Computed values

The etch step (*O)SiF3 + HCl(g) → *OH + SiClF3(g) (HCl breaking the last Si-O back bond) on α-cristobalite SiO₂(101) at a single-silanol coverage of 4.9 groups/nm² (1.63 nm² supercell) was studied in r²SCAN+rVV10 (remark: not checked against measurements), where its reactant adsorption energy (negative if bound) equals -0.43 eV, its reaction energy from separated reactants to separated products equals 0.52 eV, its E(adsorbed products) − E(separated reactants) equals 0.16 eV and its desorption energy of the gas-phase product equals 0.36 eV. Within r²SCAN+rVV10, the etch step (*Si)SiF3 + H2O(g) → *SiH + SiF3(OH)(g) (H2O breaking the last Si-Si back bond; once the site has reacted with 2 HF) on H-covered Si(110) with one adatom bound to each topmost Si (1.25 nm² supercell) (remark: not checked against measurements) is found to have a reactant adsorption energy (negative if bound) of -0.16 eV.